compound; symmetry; theory; result; observed
Cu5Zn4Al; P-3m1; DFT-r2SCAN; "net transport spin polarization along the majority-spin direction 0.00 %; smallest principal plasma frequency 5.85 eV; maximum plasma frequency over all directions 7.95 eV; ρλ product 10.2 10⁻¹⁶ Ω m²; ρ × λ (best axis) 8.8 10⁻¹⁶ Ω m²; product of bulk resistivity and mean free path along the least favourable axis 15.4 10⁻¹⁶ Ω m²"; -
Fe3O4; P41; r2SCAN+U; bulk elastic modulus 188 GPa; Fe3O4 (spinel, Fd-3m): bulk modulus 184 GPa (powder, 298 K, isothermal, 3rd-order Birch-Murnaghan fit, K' free, high-pressure X-ray diffraction)